According to r2SCAN, an O atom (bonded to 2 In and 2 Ga; to 2 In and 1 Ga without the defect; 3.05 Å from the defect) at an O vacancy with two H 2.2 and 4.7 Å away (charge +2; as one H on metal and a hydroxyl; the missing O was bonded to 2 In, 1 Ga and 1 Zn; the metals nearest to the vacant site are Zn at 2.0 Å, Ga at 2.1 Å, In at 2.5 Å, In at 2.9 Å and Ga at 3.2 Å) in amorphous InGaZnO_x (In/Ga/Zn molar ratio 1/2/1) (remark: such values missed their lab check; a learned potential made the glass) has a quadrupole coupling C_Q of ¹⁷O of -3.46 MHz and a field-gradient asymmetry η of 0.23.
At the ωB97M-V/SMD//B3LYP-D4 level, the aqueous cleavage of the Si-O bond of Si(CH2NH2)(OH)2-OSiH3 (a cluster model of a low-k film or a silane's monolayer) by HF with H3O⁺ (explicit solvation by 3 extra waters, 1 molar etchant in preassociated form, associative channel) (remark: this method missed its lab check) shows an electronic energy of the reactant complex relative to the separated reactants of -125.9 kJ/mol.